Task: estimate the r2SCAN+rVV10 result for monoclinic (P21/c) ZrO2 with La on 12.5% of the cation sites and W on 6.25% of the cation sites (stress-free, one quasi-random Zr26La4W2O64 cell) (remark: the monoclinic phase is strongly distorted).
Answer: average AIM (Bader) charge of La 2.16 e, average AIM (Bader) charge of Zr 2.68 e, average AIM (Bader) charge of W 3.16 e and average AIM (Bader) charge of O -1.32 e

Task: estimate the r2SCAN+rVV10 result for La-substituted polar orthorhombic HfO2 with La on 6.25% of cation sites and 1.56% of the O sites vacant to compensate it (clamped to the polar phase's (001) plane at +2% biaxial strain, in its own lowest orientation, one quasi-random Hf30La2O63 cell).
Answer: average AIM (Bader) charge of La 2.14 e, average AIM (Bader) charge of Hf 2.73 e and average AIM (Bader) charge of O -1.37 e

Task: estimate the r2SCAN+rVV10 result for non-polar orthorhombic (Pbcn) HfO2 with La on 3.12% of the cation sites, Y on 3.12% of the cation sites and compensating vacancies on 1.56% of the O sites (stress-free, one quasi-random Hf30LaYO63 cell).
Answer: average AIM (Bader) charge of La 2.14 e, average AIM (Bader) charge of Hf 2.73 e, average AIM (Bader) charge of Y 2.27 e and average AIM (Bader) charge of O -1.37 e

Q: What does r2SCAN+rVV10 give for polar orthorhombic (Pca21) Hf0.25Zr0.75O2 with La on 6.25% of the cation sites and compensating vacancies on 1.56% of the O sites (stress-free, one quasi-random Zr23Hf7La2O63 cell)?
A: The average AIM (Bader) charge of La is 2.14 e, the average AIM (Bader) charge of Zr is 2.68 e, the average AIM (Bader) charge of Hf is 2.72 e and the average AIM (Bader) charge of O is -1.35 e.

Task: estimate the r2SCAN+rVV10 result for monoclinic (P21/c) Hf0.5Zr0.5O2 with La on 6.25% of the cation sites and Ta on 6.25% of the cation sites (clamped to the polar phase's (001) plane at +2% biaxial strain, in its own lowest orientation, one quasi-random Hf14Zr14La2Ta2O64 cell).
Answer: average AIM (Bader) charge of La 2.15 e, average AIM (Bader) charge of Hf 2.72 e, average AIM (Bader) charge of Zr 2.68 e, average AIM (Bader) charge of Ta 3.03 e and average AIM (Bader) charge of O -1.34 e

Q: What does r2SCAN+rVV10 give for antipolar orthorhombic (Pbca) HfO2 with La on 3.12% of the cation sites and H on 1.56% of the anion sites (stress-free, one quasi-random Hf31LaO63H cell)?
A: The average AIM (Bader) charge of La is 2.12 e, the average AIM (Bader) charge of Hf is 2.73 e, the average AIM (Bader) charge of O is -1.36 e and the average AIM (Bader) charge of H is -0.63 e.

Task: estimate the r2SCAN+rVV10 result for La- and Ta-codoped o-HfO2 (Pca2₁), La at 6.25% and Ta at 6.25% of the cation sublattice (clamped to the polar phase's (001) plane at 0% biaxial strain, in its own lowest orientation, one quasi-random Hf28La2Ta2O64 cell).
Answer: average AIM (Bader) charge of La 2.15 e, average AIM (Bader) charge of Hf 2.73 e, average AIM (Bader) charge of Ta 3.03 e and average AIM (Bader) charge of O -1.36 e